Simulation summary

crystal	space group	case	theory	lattice strain Δd/d0 of the (0001) planes [%]
BiSn5Cu3Au3	P3m1	ε_biax = +0.8% in the (0001) plane	r²SCAN	-0.548